Calculated properties

Compound; Symmetry; Case; Method; Remark; Result
wurtzite GaN co-doped with Ca (8.33% of cation sites) and Hf (8.33% of cation sites); -; (0001) thin film, +2% epitaxial strain, one Ga₄₀Ca₄Hf₄N₄₈ SQS supercell, lowest unconstrained path found for ferroelectric switching of 48 f.u.; DFT-LDA; not checked against measurements; activation barrier for ferroelectric switching 82.3 meV per formula unit
clean (0001) surface of ruthenium; -; band of the rock of CH3 bonded to three Ru (2 modes per cell) at the reacting site after the step NMe2* → NMe* + CH3* (earlier: NMe2 is adsorbed alone), computational cell 1.0 nm² in area; r2SCAN+rVV10; "such values missed their lab check in r2SCAN+rVV10; the product may have lower forms"; "intensity-weighted average harmonic wavenumber 467 cm^-1; harmonic wavenumber after deuteration (H → D) 350 cm^-1"
one Ta adatom at the triangular-microfaceted B step of the Mg(0001) surface; -; -; r2SCAN+rVV10; this method missed its lab check on barriers; hop barrier on the terrace at the top of the step 0.060 eV
HfSiO₄ (hafnium(IV) silicate); No. 141; Ti-vacancy pair (TiHf–VHf), charge 0, atom: Ti with 7 O at 1.84 to 2.18 Å, part of the defect; PBEsol ΔSCF on r2SCAN geometries; such values missed their lab check, which had only other elements; Ti 2p BE shift referenced to the titanium-on-hafnium defect with charge 0 -0.26 eV
α-cristobalite SiO2(101) with 4.9 single silanols per nm²; -; "reaction O-AlMe2* + O3 → O-AlMe(OOOMe)* (oxidant's insertion; following O-H* + AlMe3 → O-AlMe2* + CH4; the grafted Al is bonded to one O and one OH of the surface), 1.63 nm² cell"; rev-vdW-DF2//r2SCAN+rVV10; not checked against measurements; "reaction energy ΔE, separated reactants → product -3.00 eV; energy of reaction from isolated reactants to product, at the best site identified -3.46 eV"
V at the Cu Σ3 (112)[11̄0] symmetric tilt GB (fcc); -; substituted for Cu where the boundary is most open, one solute atom per 0.63 nm² of grain boundary; r2SCAN meta-GGA; this method missed its lab check; solute segregation energy, referenced to a substitutional site in bulk Cu (negative values favour segregation) -0.16 eV
Sc_Hf defect near the interface between amorphous HfO₂ and the amorphous InGaZn₄O₇ beneath it; -; at a depth of 0.7 Å in amorphous HfO₂ from interface 1, 5-fold coordinated by O; HISS; "one site in one model; involves a charge at which the stack's own anions bond to each other; the same calculation in HSE06 missed its lab check"; (+1/-1) charge transition level above the a-InGaZn₄O₇ VBM 2.05 eV
amorphous In-Ga-Zn oxide (In:Ga:Zn = 3:1:1); -; "O atom (neighbours In at 2.15 Å (which has 5 O), In at 2.17 Å (5 O), In at 2.27 Å (6 O), In at 2.38 Å (6 O); 2.65 Å from the defect) at an O vacancy (charge +2; the missing O was bonded to 4 In; nearest metals In at 2.2 Å, In at 2.4 Å, In at 2.5 Å, In at 2.8 Å and Zn at 3.3 Å)"; r2SCAN with half a core hole; "such values missed their lab check; a learned potential made the glass; includes a lasting rearrangement of the glass"; "shift in the O K-edge absorption threshold with respect to the same atom without the defect -0.40 eV; O K-edge NEXAFS centroid shift referenced to the same atom without the defect -0.45 eV"
V_O in a-In-Ga-Zn-O (In:Ga:Zn = 3:1:2); -; 168-atom cell, configuration 4; r2SCAN + transition-state theory; "a learned potential made the glass; not checked against measurements; corrected for the glass's own relaxation"; common logarithm of the pre-exponential diffusion constant D₀ in cm² s⁻¹, charge state +2, 100 to 400 °C -0.5
cubic diindium trioxide; -; H-O pair (Hᵢ–Oᵢ), net spin moment: 0 μB for charge +1, 1 μB for charge 0, metastable defect configuration for charge +1; HSE06 hybrid DFT; "a lower electronic state was found; one charge is never the lowest (negative U); such values missed their lab check"; relaxation energy in charge state +1, from the equilibrium geometry of charge state 0 2.53 eV
α-quartz GeO2; P3121; Sc on Ge's site; r2SCAN with HSE06 band edges + a polaron self-interaction correction; this method missed its lab check on levels; "E_ZPL (electron capture, initial charge 0) 3.22 eV; reorganisation energy λ for electron capture by a centre of charge 0 1.52 eV; avg. phonon energy (e⁻ capture at q = 0) 51 meV; lower bound to the Huang-Rhys S factor for electron capture at a centre in charge state 0 29.7; classical electron capture barrier ΔEb (initial charge 0) 0.48 eV; FWHM at 300 K of the luminescence from electron capture by a centre of charge 0 0.75 eV"
hydroxyl-covered monoclinic ZrO₂(1̄11) with a bridging OH density of 4.5 × 10¹⁴ cm⁻²; -; "O atom (in C12H10Co2O6; bonded to C; one of 5 alike) of reacted dicobalt hexacarbonyl tert-butylacetylene (rearranged), 0.75 nm⁻² coverage"; r2SCAN ΔSCF on r2SCAN+rVV10 geometries; "not checked against measurements; other products may be lower; less sure, as electrons probably drifted into a level that the hole pulls down"; "core-level O 1s binding-energy shift (relative to O bonded to C in gaseous CCTBA) -0.75 eV; final-state (screening) part of the O 1s shift (relative to O bonded to C in gaseous CCTBA) -1.07 eV"